Calculated properties

| compound | space group | case | functional | result | experiment |
|---|---|---|---|---|---|
| LuAl$_{3}$O$_{6}$ | R3 | - | MACE-MPA-0 (machine-learned potential) | lowest optical phonon at the zone centre (negative if imaginary) 160.3 cm⁻¹ | - |
| HfVO$_{4}$ | P$\bar{4}$m2 | - | CHGNet 0.3.0 (machine-learned potential) | lowest optical phonon at the zone centre (negative if imaginary) -164.3 cm⁻¹ | - |
| SrBi$_{2}$O$_{6}$ | P$\bar{3}$1m | uniaxially strained by -1.5% along [0001] | BLYP | lowest optical phonon at the zone centre (negative if imaginary) 68.91 cm⁻¹ | - |
| SnP$_{3}$ (tin triphosphide) | R$\bar{3}$m | - | PET-OMat-S (machine-learned potential) | lowest optical phonon at the zone centre (negative if imaginary) 70.10 cm⁻¹ | - |
| WO$_{3}$ (tungstia) | Pm$\bar{3}$m | uniaxially strained by -0.5% along [110] | PET-OMAD-S (machine-learned potential) | lowest optical phonon at the zone centre (negative if imaginary) -197.2 cm⁻¹ | - |
| Li$_{4}$SbNbO$_{6}$ | C2 | - | MACE-MPA-0 (machine-learned potential) | lowest optical phonon at the zone centre (negative if imaginary) -105.9 cm⁻¹ | - |
| CsAgF$_{2}$ | P4/mmm | - | GGA-PBEsol | lowest optical phonon at the zone centre (negative if imaginary) -172.2 cm⁻¹; mean electronic relative permittivity 3.212; long-wavelength refractive index (mean over directions) 1.792 | - |
| TiMoRu2 | P4/mmm | - | r2SCAN meta-GGA | lowest optical phonon at the zone centre (negative if imaginary) 132.4 cm⁻¹ | - |
| Ta$_{4}$Ti$_{2}$C$_{3}$N$_{3}$ | P$\bar{6}$2m | - | SevenNet-l3i5 (machine-learned potential) | lowest optical phonon at the zone centre (negative if imaginary) 118.7 cm⁻¹ | - |
| PbSi7C8 | P3m1 | at 20 GPa | GGA-PBEsol | lowest optical phonon at the zone centre (negative if imaginary) 51.97 cm⁻¹ | - |
| Cu$_{2}$AlGaO$_{4}$ | P$\bar{3}$m1 | - | GGA-PBE | lowest optical phonon at the zone centre (negative if imaginary) 61.74 cm⁻¹; mean electronic relative permittivity 5.643; long-wavelength refractive index (mean over directions) 2.375 | - |
| Cs3HBr2 | P-6m2 | - | PET-MAD-S 1.6 (machine-learned potential) | lowest optical phonon at the zone centre (negative if imaginary) 24.05 cm⁻¹ | - |
| BiOF | R-3m | - | GGA-PBEsol | lowest optical phonon at the zone centre (negative if imaginary) 63.21 cm⁻¹; mean electronic relative permittivity 4.757; long-wavelength refractive index (mean over directions) 2.181; birefringence (extraordinary less ordinary index) -0.174 | BiOF (zavaritskite, P4/nmm): refractive index = 2.213 (at 589 nm) |
| TiAl$_{2}$ | Cmmm | ε = +2% along [010], all other strain components zero | PET-OMAD-S (machine-learned potential) | lowest optical phonon at the zone centre (negative if imaginary) 206.0 cm⁻¹ | - |
| CdZn3S3Se | P3m1 | - | Stillinger-Weber (force field) | lowest optical phonon at the zone centre (negative if imaginary) 59.31 cm⁻¹ | - |
| body-centered tetragonal zinc monoxide | - | - | PET-OMat-S (machine-learned potential) | lowest optical phonon at the zone centre (negative if imaginary) 55.04 cm⁻¹ | - |
| NiSi2 | Fm-3m | +2% uniaxial strain along [111] | DFT-LDA | lowest optical phonon at the zone centre (negative if imaginary) 293.8 cm⁻¹ | - |
| Al$_{2}$NP | R3m | uniaxially strained by -0.5% along [11$\bar{2}$0] | PBE+D3 | lowest optical phonon at the zone centre (negative if imaginary) 154.0 cm⁻¹ | - |
| TlPbBr$_{3}$ | Pm$\bar{3}$m | - | GGA-PBEsol | lowest optical phonon at the zone centre (negative if imaginary) -48.26 cm⁻¹; birefringence (extraordinary less ordinary index) 0.000 | - |
| WRhCo2 | P4/mmm | - | PET-OMat-S (machine-learned potential) | lowest optical phonon at the zone centre (negative if imaginary) 100.1 cm⁻¹ | - |
| rock-salt ScAs | Fm-3m | +2% biaxial strain in the (001) plane | PET-OMat-S (machine-learned potential) | lowest optical phonon at the zone centre (negative if imaginary) 189.0 cm⁻¹ | - |
| Zn$_{3}$S$_{2}$Te | I$\bar{4}$m2 | - | SevenNet-0 (machine-learned potential) | lowest optical phonon at the zone centre (negative if imaginary) 60.05 cm⁻¹ | - |
| MoSSe | P3m1 | - | rVV10 | lowest optical phonon at the zone centre (negative if imaginary) 135.1 cm⁻¹ | - |
| B11 ZrAg | P4/nmm | -1.5% biaxial strain in the (100) plane | r2SCAN meta-GGA | lowest optical phonon at the zone centre (negative if imaginary) 124.8 cm⁻¹ | - |
| TiW | Cmmm | +1.6% biaxial strain in (010), no Poisson relaxation | EAM (force field) | lowest optical phonon at the zone centre (negative if imaginary) 94.91 cm⁻¹ | - |
| Si$_{3}$C$_{5}$ | P$\bar{4}$3m | - | PET-OMAD-S (machine-learned potential) | lowest optical phonon at the zone centre (negative if imaginary) 421.8 cm⁻¹ | - |
| Ge$_{3}$Sb$_{4}$ | P31c | - | PET-MAD-S 1.6 (machine-learned potential) | lowest optical phonon at the zone centre (negative if imaginary) 23.43 cm⁻¹ | - |
| HgZnS$_{2}$ | P6$_{3}$mc | uniaxially strained by +0.8% along [11$\bar{2}$0] | Stillinger-Weber (force field) | lowest optical phonon at the zone centre (negative if imaginary) 39.07 cm⁻¹ | - |
| TlAlPAs | P3m1 | - | PBE+D3 | lowest optical phonon at the zone centre (negative if imaginary) 46.33 cm⁻¹ | - |
| Cd$_{4}$Zn$_{4}$Te$_{7}$Se | P3m1 | - | PET-OMat-S (machine-learned potential) | lowest optical phonon at the zone centre (negative if imaginary) 27.67 cm⁻¹ | - |
| 4H diamond (carbon) | P6$_{3}$/mmc | - | GFN1-xTB (tight binding) | lowest optical phonon at the zone centre (negative if imaginary) 387.4 cm⁻¹ | - |
| Ge$_{2}$SSe | R$\bar{3}$m | - | MACE-MPA-0 (machine-learned potential) | lowest optical phonon at the zone centre (negative if imaginary) -58.82 cm⁻¹ | - |